Calculated properties

Hf2ZrSe4S2 in Cm was studied in HSE06 (remark: doubtful: it includes the strain energy of another functional's geometry), where its mixing energy relative to Hf2ZrS6 and Hf2ZrSe6 in the Cm structure equals 4.021 meV/atom.